Calculated properties

| Crystal | Space group | Functional | Result |
|---|---|---|---|
| HO6Ti2V | P2_1/c, monoclinic | HSE | calculated band gap 2.46 eV |
| Ba4Bi3NaO12 | Im-3m, cubic | r²SCAN | ΔE(VB1–VB2) 0.00 eV |